Simulation summary

the (100) tetragonal ZrO₂ surface [P4₂/nmc] (3.6 Å film) was studied in DFT-LDA, where its CBM depth below vacuum equals 2.99 eV. As measured, ZrO2 (phase not stated) has an electron affinity of 2.5 eV.

A sheet of rhombohedral Bi2Te3 [R-3m] (2 layers) was studied in DFT-LDA, where its CBM depth below vacuum equals 4.53 eV. In the lab, Bi2Te3 (R-3m) shows an electron affinity of 5.2 eV.

Within DFT (PBE), the (100) orthorhombic Cu₂GeSe₃ surface (4.0 Å film) is found to have a CBM depth below vacuum of 3.80 eV.

Within PBE0@PBE, the (110) zinc-blende GaN surface (9.5 Å film) is found to have a CBM depth below vacuum of 3.49 eV. In the lab, GaN (P63mc) shows an electron affinity of 4.1 eV (n-type).

A sheet of BiSbTe3 [P2/m] (3 layers) was studied in PBE+D3, where its CBM depth below vacuum equals 4.39 eV.

The (110) surface plane of TiO₂(B) [C2/m] (7.1 Å film) was studied in DFT (PBEsol), where its CBM depth below vacuum equals 4.50 eV. Measurements on TiO2 (phase not stated) find an electron affinity of 4.8 eV (single crystal, (110) face, derived from measured work function minus bulk Fermi level depth, UPS and conductivity).

the (010) orthorhombic GaIn₂Sb₃ surface [Imm2] (13.5 Å film) was studied in DFT-LDA, where its CBM depth below vacuum equals 4.41 eV.

Within HSE06@PBE, an ultrathin sheet of orthorhombic ordered W₀.₅Mo₀.₅S₂ [Pmmn] (2 layers) is found to have a CBM depth below vacuum of 3.74 eV.

Within DFT (PBEsol), the (112̄0) trigonal GaIn₂As₃ surface [P3m1] (4.2 Å film) is found to have a CBM depth below vacuum of 3.66 eV.

Within vdW-DF-C09, the (11-20) surface of AuCrO2 [R-3m] (4.6 Å film) is found to have a CBM depth below vacuum of 4.40 eV.

Mo-site Ta (TaMo) in a sheet of MoO₃ (25% Ta) was studied in HSE06@PBE (remark: doubtful), where its CBM depth below vacuum equals 7.61 eV.

Within DFT-LDA, the (010) monoclinic In₂Te₂S surface [Cm] (8.5 Å film) is found to have a CBM depth below vacuum of 4.37 eV.